## the gas-phase protolysis WOCl3F + HCl → WOCl4 + HF
transition-state theory with Eckart tunneling on ωB97M-V//ωB97X-D3(BJ) results
remark: this method missed its lab check on rates
log10(k∞/k_coll) at 100 °C: -11.6
log10(k∞/k_coll) at 200 °C: -10.1
log10(k∞/k_coll) at 300 °C: -9.1
log10(k∞/k_coll) at 400 °C: -8.4

## vapor-phase conversion of SiHCl₃ and SnCl₄ into SiCl₄ and SnHCl₃ by exchange of ligands
transition-state theory with Eckart tunneling on ωB97M-V//ωB97X-D3(BJ) results
remark: not checked against measurements
log10(k∞/k_coll) at 100 °C: -26.4
log10(k∞/k_coll) at 200 °C: -22.0
log10(k∞/k_coll) at 300 °C: -19.1
log10(k∞/k_coll) at 400 °C: -17.1

## gas-phase ligand exchange TiH(N(CH3)2)2Cl + SiH4 → TiH2(N(CH3)2)2 + SiH3Cl
transition-state theory with Eckart tunneling on ωB97M-V//ωB97X-D3(BJ) results
remark: not checked against measurements; a lower saddle may exist; one step's saddle wasn't found in DFT
log10(k∞/k_coll) at 100 °C: -21.9
log10(k∞/k_coll) at 200 °C: -18.3
log10(k∞/k_coll) at 300 °C: -16.0
log10(k∞/k_coll) at 400 °C: -14.3

## the gas-phase protolysis CoCl2 + HCOOH → Co(HCOO)Cl + HCl
transition-state theory with Eckart tunneling on ωB97M-V//ωB97X-D3(BJ) results
remark: this method missed its lab check on rates; overstated, as the saddle lies below the reactants
log10(k∞/k_coll) at 100 °C: -1.5
log10(k∞/k_coll) at 200 °C: -1.9
log10(k∞/k_coll) at 300 °C: -2.2
log10(k∞/k_coll) at 400 °C: -2.4

## vapor-phase conversion of RhCl₃ into RhHCl₃F via HF oxidative addition
transition-state theory with Eckart tunneling on ωB97M-V//ωB97X-D3(BJ) results
remark: this method missed its lab check on rates; a ground state's spin is unsure; part of the path wasn't followed, so the barrier may be higher; needs a change of spin, so may be far slower; may be far slower at low pressure; a path in another spin may be far faster
log10 reaction probability per collision (100 °C, triplet channel, high-pressure limit): -29.4
log10 reaction probability per collision (200 °C, triplet channel, high-pressure limit): -23.8
log10 reaction probability per collision (300 °C, triplet channel, high-pressure limit): -20.1
log10 reaction probability per collision (400 °C, triplet channel, high-pressure limit): -17.5

## gas-phase oxidative addition Ru(cod)(CO)2 + CH3CH2I → Ru(C2H5)(cod)I(CO)2, cod: 1,5-cyclooctadiene
transition-state theory with Eckart tunneling on ωB97M-V//ωB97X-D3(BJ) results
remark: this method missed its lab check on rates; may be far slower at low pressure; backside and radical paths weren't searched
log10(k∞/k_coll) at 100 °C: -15.5
log10(k∞/k_coll) at 200 °C: -13.7
log10(k∞/k_coll) at 300 °C: -12.5
log10(k∞/k_coll) at 400 °C: -11.6

## reaction of WO₂Cl₂ with CH₃CH₂OH to form WO₂(CH₃CH₂O)Cl and HCl in the gas phase
transition-state theory with Eckart tunneling on ωB97M-V//ωB97X-D3(BJ) results
remark: this method missed its lab check on rates
log10(k∞/k_coll) at 100 °C: -7.6
log10(k∞/k_coll) at 200 °C: -7.3
log10(k∞/k_coll) at 300 °C: -7.0
log10(k∞/k_coll) at 400 °C: -6.8

## vapor-phase conversion of GeH₃Cl and AlH₃ into GeH₄ and AlH₂Cl by exchange of ligands
transition-state theory with Eckart tunneling on ωB97M-V//ωB97X-D3(BJ) results
remark: not checked against measurements; overstated, as the saddle lies below the reactants
log10(k∞/k_coll) at 100 °C: -3.6
log10(k∞/k_coll) at 200 °C: -3.6
log10(k∞/k_coll) at 300 °C: -3.6
log10(k∞/k_coll) at 400 °C: -3.6

## gas-phase silylation MoHCp(CO)3 + Si2H6 → Mo(SiH3)Cp(CO)3 + SiH4
transition-state theory with Eckart tunneling on ωB97M-V//ωB97X-D3(BJ) results
remark: not checked against measurements
log10(k∞/k_coll) at 100 °C: -44.4
log10(k∞/k_coll) at 200 °C: -36.2
log10(k∞/k_coll) at 300 °C: -30.9
log10(k∞/k_coll) at 400 °C: -27.1

## vapor-phase conversion of Ga(CH₃)₃ and SiCl(CH₃)₃ into Ga(CH₃)₂Cl and Si(CH₃)₄ by exchange of ligands
transition-state theory with Eckart tunneling on ωB97M-V//ωB97X-D3(BJ) results
remark: not checked against measurements
log10(k∞/k_coll) at 100 °C: -24.0
log10(k∞/k_coll) at 200 °C: -20.2
log10(k∞/k_coll) at 300 °C: -17.7
log10(k∞/k_coll) at 400 °C: -15.9

## reaction of CrO₂Cl₂ with HI to form CrO₂ClI and HCl in the gas phase
transition-state theory with Eckart tunneling on ωB97M-V//ωB97X-D3(BJ) results
remark: this method missed its lab check on rates
log10(k∞/k_coll) at 100 °C: -15.7
log10(k∞/k_coll) at 200 °C: -13.2
log10(k∞/k_coll) at 300 °C: -11.5
log10(k∞/k_coll) at 400 °C: -10.3

## the gas-phase ligand exchange CrO2Cl2 + SiH3N(CH3)2 → CrO2(N(CH3)2)Cl + SiH3Cl
transition-state theory with Eckart tunneling on ωB97M-V//ωB97X-D3(BJ) results
remark: not checked against measurements
log10(k∞/k_coll) at 100 °C: -11.2
log10(k∞/k_coll) at 200 °C: -10.3
log10(k∞/k_coll) at 300 °C: -9.7
log10(k∞/k_coll) at 400 °C: -9.2

## gas-phase silylation Ti(CH3)2Cp2 + Si2H6 → Ti(SiH3)(CH3)Cp2 + SiH3CH3
transition-state theory with Eckart tunneling on ωB97M-V//ωB97X-D3(BJ) results
remark: not checked against measurements; part of the path wasn't followed, so the barrier may be higher
log10(k∞/k_coll) at 100 °C: -32.5
log10(k∞/k_coll) at 200 °C: -26.8
log10(k∞/k_coll) at 300 °C: -23.1
log10(k∞/k_coll) at 400 °C: -20.5

## gas-phase protolysis of the Ta–Cp bond in TaCp(CO)4 by PH₃, giving Ta(PH₂)(CO)₄ + CpH
transition-state theory with Eckart tunneling on ωB97M-V//ωB97X-D3(BJ) results
remark: this method missed its lab check on rates
log10(k∞/k_coll) at 100 °C: -35.7
log10(k∞/k_coll) at 200 °C: -29.1
log10(k∞/k_coll) at 300 °C: -24.7
log10(k∞/k_coll) at 400 °C: -21.7

## the gas-phase ligand exchange Ti(N(CH3)2)2Cl2 + SiH2Cl2 → Ti(N(CH3)2)Cl3 + SiH2ClN(CH3)2
transition-state theory with Eckart tunneling on ωB97M-V//ωB97X-D3(BJ) results
remark: not checked against measurements; a lower saddle may exist
log10(k∞/k_coll) at 100 °C: -10.2
log10(k∞/k_coll) at 200 °C: -9.7
log10(k∞/k_coll) at 300 °C: -9.3
log10(k∞/k_coll) at 400 °C: -9.0

## gas-phase oxidative addition Ru(Me-amd)2(CO) + Si2H6 → Ru(Me-amd)2(SiH3)2(CO), Me-amd: N,N'-dimethylacetamidinate
transition-state theory with Eckart tunneling on ωB97M-V//ωB97X-D3(BJ) results
remark: this method missed its lab check on rates; overstated, as the saddle lies below the reactants; may be far slower at low pressure
log10(k∞/k_coll) at 100 °C: -3.4
log10(k∞/k_coll) at 200 °C: -3.9
log10(k∞/k_coll) at 300 °C: -4.3
log10(k∞/k_coll) at 400 °C: -4.5

## gas-phase ligand exchange Rh(hfac)(CO)2 + Si2H6 → RhH(CO)2 + CF3C(O)CHC(CF3)OSiH2SiH3, hfac: hexafluoroacetylacetonate
transition-state theory with Eckart tunneling on ωB97M-V//ωB97X-D3(BJ) results
remark: not checked against measurements
log10(k∞/k_coll) at 100 °C: -20.1
log10(k∞/k_coll) at 200 °C: -17.0
log10(k∞/k_coll) at 300 °C: -15.0
log10(k∞/k_coll) at 400 °C: -13.6

## gas-phase ligand exchange Ni(dmap)2 + SiH(CH3)3 → NiH(dmap) + Si(CH3)3(OCH(CH2N(CH3)2)(CH3)), dmap: 1-dimethylamino-2-propoxide
transition-state theory with Eckart tunneling on ωB97M-V//ωB97X-D3(BJ) results
remark: not checked against measurements; needs a change of spin, so may be far slower; another path, which needs no crossing of spins, may set the rate
log10 reaction probability per collision (100 °C, triplet channel, high-pressure limit): -11.0
log10 reaction probability per collision (200 °C, triplet channel, high-pressure limit): -9.9
log10 reaction probability per collision (300 °C, triplet channel, high-pressure limit): -9.1
log10 reaction probability per collision (400 °C, triplet channel, high-pressure limit): -8.6

## reaction of Al(CH₃)₂I with HI to form Al(CH₃)I₂ and CH₄ in the gas phase
transition-state theory with Eckart tunneling on ωB97M-V//ωB97X-D3(BJ) results
remark: this method missed its lab check on rates
log10(k∞/k_coll) at 100 °C: -6.9
log10(k∞/k_coll) at 200 °C: -6.3
log10(k∞/k_coll) at 300 °C: -5.9
log10(k∞/k_coll) at 400 °C: -5.5

## vapor-phase conversion of SiHBr₃ and SiH₄ into SiH₂Br₂ and SiH₃Br by exchange of ligands
transition-state theory with Eckart tunneling on ωB97M-V//ωB97X-D3(BJ) results
remark: not checked against measurements
log10(k∞/k_coll) at 100 °C: -29.7
log10(k∞/k_coll) at 200 °C: -24.2
log10(k∞/k_coll) at 300 °C: -20.6
log10(k∞/k_coll) at 400 °C: -18.0

## the gas-phase silylation CoCl2 + SiHCl3 → Co(SiCl3)Cl + HCl
transition-state theory with Eckart tunneling on ωB97M-V//ωB97X-D3(BJ) results
remark: not checked against measurements
log10(k∞/k_coll) at 100 °C: -22.4
log10(k∞/k_coll) at 200 °C: -18.4
log10(k∞/k_coll) at 300 °C: -15.8
log10(k∞/k_coll) at 400 °C: -14.0

## gas-phase ligand exchange Sc(Me-amd)Cp2 + SiH2Cl2 → ScCp2Cl + SiH2ClN(C(CH3)(NCH3))(CH3), Me-amd: N,N'-dimethylacetamidinate
transition-state theory with Eckart tunneling on ωB97M-V//ωB97X-D3(BJ) results
remark: not checked against measurements
log10(k∞/k_coll) at 100 °C: -10.3
log10(k∞/k_coll) at 200 °C: -9.9
log10(k∞/k_coll) at 300 °C: -9.6
log10(k∞/k_coll) at 400 °C: -9.3

## bimolecular gas-phase abstraction step GeH₃ + TiF₄ → GeH₃F + TiF₃
transition-state theory with Eckart tunneling on ωB97M-V//ωB97X-D3(BJ) results
remark: not checked against measurements
log10(k∞/k_coll) at 100 °C: -9.3
log10(k∞/k_coll) at 200 °C: -8.1
log10(k∞/k_coll) at 300 °C: -7.3
log10(k∞/k_coll) at 400 °C: -6.7

## the gas-phase protolysis TaHBr4 + H2 → TaH2Br3 + HBr
transition-state theory with Eckart tunneling on ωB97M-V//ωB97X-D3(BJ) results
remark: this method missed its lab check on rates
log10(k∞/k_coll) at 100 °C: -20.6
log10(k∞/k_coll) at 200 °C: -16.9
log10(k∞/k_coll) at 300 °C: -14.4
log10(k∞/k_coll) at 400 °C: -12.7

## gas-phase silylation reaction ZrCl₄ + Si₂Cl₆ → Zr(SiCl₃)Cl₃ + SiCl₄
transition-state theory with Eckart tunneling on ωB97M-V//ωB97X-D3(BJ) results
remark: not checked against measurements
log10(k∞/k_coll) at 100 °C: -30.6
log10(k∞/k_coll) at 200 °C: -25.3
log10(k∞/k_coll) at 300 °C: -21.9
log10(k∞/k_coll) at 400 °C: -19.4

## vapor-phase conversion of SiH₂I₂ and In(CH₃)₃ into SiHI₂CH₃ and InH(CH₃)₂ by exchange of ligands
transition-state theory with Eckart tunneling on ωB97M-V//ωB97X-D3(BJ) results
remark: not checked against measurements; part of the path wasn't followed, so the barrier may be higher
log10(k∞/k_coll) at 100 °C: -17.5
log10(k∞/k_coll) at 200 °C: -15.2
log10(k∞/k_coll) at 300 °C: -13.7
log10(k∞/k_coll) at 400 °C: -12.6

## reaction of Sn(CH₃O)₂Cl₂ with CH₃OH to form Sn(CH₃O)₃Cl and HCl in the gas phase
transition-state theory with Eckart tunneling on ωB97M-V//ωB97X-D3(BJ) results
remark: this method missed its lab check on rates
log10(k∞/k_coll) at 100 °C: -11.2
log10(k∞/k_coll) at 200 °C: -10.0
log10(k∞/k_coll) at 300 °C: -9.2
log10(k∞/k_coll) at 400 °C: -8.6

## gas-phase oxidative addition MoHCp(CO)2 + CH4 → MoH2(CH3)Cp(CO)2
transition-state theory with Eckart tunneling on ωB97M-V//ωB97X-D3(BJ) results
remark: this method missed its lab check on rates; may be far slower at low pressure
log10(k∞/k_coll) at 100 °C: -5.9
log10(k∞/k_coll) at 200 °C: -5.6
log10(k∞/k_coll) at 300 °C: -5.3
log10(k∞/k_coll) at 400 °C: -5.1

## the gas-phase insertion TaH3Cp2 + SiH2 → TaH2(SiH3)Cp2
transition-state theory with Eckart tunneling on ωB97M-V//ωB97X-D3(BJ) results
remark: this method missed its lab check on rates; in ωB97M-V at 300 °C it's limited by collisions, so only an upper bound; overstated, as the saddle lies below the reactants; may be far slower at low pressure
log10(k∞/k_coll) at 100 °C: 0.0
log10(k∞/k_coll) at 200 °C: 0.0
log10(k∞/k_coll) at 300 °C: 0.0
log10(k∞/k_coll) at 400 °C: 0.0

## gas-phase oxidative addition Mo(EtCp)2 + NH3 → MoH(EtCp)2(NH2)
transition-state theory with Eckart tunneling on ωB97M-V//ωB97X-D3(BJ) results
remark: this method missed its lab check on rates; needs a change of spin, so may be far slower; another path, which needs no crossing of spins, may set the rate; may be far slower at low pressure
log10 of the per-collision reaction probability for the singlet pathway at 100 °C in the high-pressure limit: -16.3
log10 of the per-collision reaction probability for the singlet pathway at 200 °C in the high-pressure limit: -14.2
log10 of the per-collision reaction probability for the singlet pathway at 300 °C in the high-pressure limit: -12.7
log10 of the per-collision reaction probability for the singlet pathway at 400 °C in the high-pressure limit: -11.6

## bimolecular gas-phase abstraction step CH₃ + Nb(CH₃O)₅ → CH₄ + Nb(CH₃O)₄(HCHO)
transition-state theory with Eckart tunneling on ωB97M-V//ωB97X-D3(BJ) results
remark: not checked against measurements
log10(k∞/k_coll) at 100 °C: -9.5
log10(k∞/k_coll) at 200 °C: -8.6
log10(k∞/k_coll) at 300 °C: -8.0
log10(k∞/k_coll) at 400 °C: -7.4

## gas-phase ligand exchange MoO2(acac)2 + BH3 → MoH(O)2(acac) + BH2OC(CH3)(CHC(CH3)(O)), acac: acetylacetonate
transition-state theory with Eckart tunneling on ωB97M-V//ωB97X-D3(BJ) (ωB97X-V for some structures) results
remark: not checked against measurements; overstated, as the saddle lies below the reactants
log10(k∞/k_coll) at 100 °C: -3.3
log10(k∞/k_coll) at 200 °C: -3.7
log10(k∞/k_coll) at 300 °C: -3.9
log10(k∞/k_coll) at 400 °C: -4.1